Computed values

L10 MnPd (P4/mmm), vanadium atom occupying a palladium lattice site, 1 in 16 / r²SCAN / cell length a 2.902 Å / c 3.544 Å / avg. dopant–NN distance (12 neighbors) 2.788 Å / volumetric strain based on volume per atom 0.299 %
Ti4IrCu (P4/mmm) / r²SCAN / cell length a 3.012 Å / c 10.14 Å / crystallographic density D_x 8.070 g/cm^3 / mean nearest-neighbour distance 2.685 Å / closest atom–atom distance 2.675 Å
Ge2Si (P31m), aluminum atom occupying a silicon lattice site, 1 in 12 / r²SCAN / cell length a 6.829 Å / c 6.511 Å / avg. dopant–NN distance (4 neighbors) 2.437 Å / volumetric strain based on volume per atom 0.601 %
CoNiSi (Pnma), magnesium atom occupying a silicon lattice site, 1 in 8 / GGA-PBEsol / cell length a 4.897 Å / unit-cell parameter b 3.680 Å / c 7.056 Å / avg. dopant–NN distance (10 neighbors) 2.484 Å / volumetric strain based on volume per atom 1.461 %